First-principles data

Crystal	Space group	Case	Method	Remark	Result
Ga2PSb	R-3m	-	BLYP	-	formation energy 0.07 eV/atom
platinum nickel silicide PtNiSi	P63/mmc	-	DFT-PBE	-	formation energy -0.45 eV/atom
MnCoSn2O6	R3	-1.2% biaxial strain in the (0001) plane	DFT-PBEsol	-	strain normal to the (0001) plane 1.320 %
GeSb2Se4	I-4m2	-	DFT-PBEsol	-	lattice constant a 5.641 Å; lattice constant c 11.13 Å; density 5.928 g/cm³; mean distance to the nearest neighbour 2.787 Å
PbSe2O5	P21/c	uniaxial strain ∥ [010]: -0.5%	DFT (r2SCAN)	-	mean electron effective mass 1.66 m_e
indium gallium phosphide InGaP2	P4/mmm	-	PW91	-	density of states within about 0.2 eV of the Fermi level 0.336 states/eV per atom
Au3Ag3Sn2 intermetallic	Pm	-	DFT-PBEsol	-	lattice constant a 5.323 Å; lattice constant b 3.033 Å; lattice constant c 9.326 Å; density 12.70 g/cm³; mean distance to the nearest neighbour 2.867 Å; β of the conventional cell 90.21 °
rock-salt PrP	-	-	MACE-MPA-0 (machine-learned potential)	-	shear modulus (Hill average) 55.16 GPa; Young's modulus (Hill average) 133.0 GPa; elastic constant C11 177.2 GPa; elastic constant C12 24.49 GPa; elastic constant C44 44.26 GPa
Zn2Ga3AlO8	R-3m	+1.5% biaxial strain in the (0001) plane, other dimensions held	DFT-PBEsol	doubtful	hole mass (harmonic mean over directions) 1.440 m_e
cesium iron chloride Cs2FeCl4	I4/mmm	-	DFT-PBEsol	-	net magnetic moment 0.57 μB/atom
sodium cadmium telluride Na2Cd3Te4	P-43m	under an applied pressure of 0.5 GPa	HSE06@PBE	-	calculated band gap 1.71 eV
calcium iron sulfide CaFe2S4	Imma	at the lattice parameters of CaFe2Se4	DFT-PBE	-	net magnetic moment 0.00 μB/atom